HISS gives oxygen vacancy in low-density amorphous InGaZnO4 (5.24 g/cm³) (model 1 (168 atoms/cell), Fermi level at E_C, reservoir ½O2) (remark: a learned potential made the glass; not checked against measurements; corrected for the glass's own relaxation) a ΔE_f(min) + ΔE_m(long-range) for charge state +2 of 5.36 eV.